Experimentally, Pt (fcc (A1), Fm-3m) has a work function of 5.3 eV (thermionic). Within LDA on rescaled PBEsol geometries, the (354) facet of cubic Pt (platinum) (#225) (unreconstructed (111) vicinal) (remark: not checked against measurements) is found to have an E$_{vac}$ − E$_{F}$ of 5.88 eV. Cleavage along a (100) plane doped with Ta at Ti sites in cubic TiN (titanium mononitride) (#225) (areal density of Ta 2.79 per nm² (1 every 4 planar primitive cells), neutral cell, cleaved between layers 2.12 Å apart with Ti and N outermost on each face, Ta on the surface after separation and relaxation) was studied in r²SCAN, where its E$_{vac}$ − E$_{F}$ (of the face with Ta) equals 2.77 eV. Within GGA-PBEsol, cleavage along a (100) plane doped with Sn at Fe sites in cubic Fe (iron) (#229) (1 Sn per 4 primitive in-plane unit cells (planar density 3.22 × 10¹⁴ cm⁻²), electrically neutral cell, cleaved between layers initially 1.39 Å apart, Sn on the relaxed fracture surface) is found to have an E$_{vac}$ − E$_{F}$ (of the face with Sn) of 4.21 eV. Measurements on Ir (fcc, Fm-3m) find a work function of 5.27 eV (298 K). Within RPBE on rescaled PBEsol geometries, the (320) facet of cubic Ir (iridium) (#225) (unreconstructed (110) vicinal) (remark: not checked against measurements) is found to have an E$_{vac}$ − E$_{F}$ of 4.77 eV. In the lab, PtSi (Pnma) shows a work function of 5.4 eV (300 K). Within r²SCAN, the (100) facet of orthorhombic PtSi (platinum silicide) (#62) (MnP-type, b < a < c convention, 16.8 Å slab, 1×1-relaxed, 0.81 Å spacing between the planes at the cut, Si outermost on both faces) (remark: in r2SCAN the structure is unstable, or nearly so, even before it's strained) is found to have an E$_{vac}$ − E$_{F}$ of 5.09 eV. In the lab, Ti (hcp, P63/mmc) shows a work function of 4.33 eV. The (11$\bar{2}$7) facet of hexagonal Ti (titanium) (#194) (unreconstructed (0001) vicinal) was studied in RPBE on rescaled PBEsol geometries (remark: not checked against measurements), where its E$_{vac}$ − E$_{F}$ equals 3.40 eV. The (3 3 $\bar{1}$) free surface of cubic Rh (rhodium metal) (#225) (unreconstructed (110) vicinal) was studied in r2SCAN+rVV10 on rescaled PBEsol geometries (remark: not checked against measurements; run without spin, though a magnetic state lies lower), where its E$_{vac}$ − E$_{F}$ equals 4.79 eV. As measured, Ni (Fm-3m) has a work function of 5.01 eV (outgassed surface, photoelectric threshold). The (335) facet of cubic Ni (nickel) (#225) (unreconstructed (111) vicinal) was studied in GGA-PBEsol (remark: not checked against measurements), where its E$_{vac}$ − E$_{F}$ equals 4.97 eV. The (001) facet of orthorhombic intermetallic Cu$_{3}$Sn (#59) (D0a structure, axes b < c < a, 19.1 Å slab, relaxed in the 1×1 cell, cut between atomic planes 1.51 Å apart, with Sn outermost on both sides) was studied in r²SCAN, where its E$_{vac}$ − E$_{F}$ equals 4.57 eV. Cleavage through a sheet of Au on Mo sites in the (100) plane of Mo (Im-3m) (2.52 Au per nm² or 1 per 4 primitive cells of the plane, neutral cell, cut between atomic planes 1.58 Å apart, with Au on the relaxed surface after cleaving) was studied in r²SCAN (remark: r2SCAN probably overstates the clean faces' magnetism), where its E$_{vac}$ − E$_{F}$ (of the face with Au) equals 3.92 eV. Measurements on Cd (hcp, P63/mmc) find a work function of 4.2 eV. The (0001) facet of hexagonal Cd (cadmium metal) (#194) (17.4 Å thick slab, relaxed (1×1) surface, cleaved between atomic layers 2.90 Å apart) was studied in r²SCAN, where its E$_{vac}$ − E$_{F}$ equals 3.87 eV.